DFT results

When CrB-type NbB (r2SCAN-optimized geometry with lattice parameters c < a < b) is calculated with r2SCAN + SOC + Boltzmann transport with a constant relaxation time (remark: the same calculation in r2SCAN missed its lab check on Hall coefficients for a constant mean free path), the ordinary weak-field Hall coefficient at 295 K (negative if electron-like) (field along a) is -4.80 ×10⁻¹⁰ m³/C, the ordinary weak-field Hall coefficient at 295 K (negative if electron-like) (field along b) is -3.95 ×10⁻¹⁰ m³/C, the ordinary weak-field Hall coefficient at 295 K (negative if electron-like) (field along c) is -8.79 ×10⁻¹⁰ m³/C and the ordinary weak-field Hall coefficient at 295 K (negative if electron-like) (averaged over directions) is -5.85 ×10⁻¹⁰ m³/C.

When wurtzite Zn0.67Mg0.33O with Y on 8.33% of the cation sites and compensating vacancies on 4.17% of the cation sites (stress-free, one quasi-random Zn26Mg16Y4O48 cell, uniform polarization reversal through the layered hexagonal structure) is calculated with DFT (LDA) (remark: the same calculation in r2SCAN+rVV10 missed its lab check; includes an atom's hop to another site; real films switch at far lower fields), the intrinsic coercive field from the path's steepest slope (forward) is 9.9 MV/cm and the intrinsic coercive field from the path's steepest slope (backward) is 8.8 MV/cm.

We ran HISS on an O vacancy with 2 N in place of 2 O beside it near the interface of amorphous HfO2 on amorphous In3GaZn2O8 (depth in a-In3GaZn2O8 = 0.5 Å, relative to interface 1) (remark: one site in one model; a metastable level in HSE06; the glass itself may hold the carrier; the defect moves or rebonds away from this site; a nearby site is lower; a lower state of another sort isn't counted; includes a wider rearrangement of the stack; the same calculation in HSE06 missed its lab check) and found that its transition level above valence band of amorphous In3GaZn2O8 (+4/+3) is 2.93 eV.

We ran B2GP-PLYP-D3(BJ)//ωB97X-D3(BJ) on the gas-phase dissociative electron attachment e⁻ + InMe2(SH) → InMe2 + SH⁻ (remark: not checked against measurements) and found that its thermochemical threshold energy at 0 K is 1.21 eV.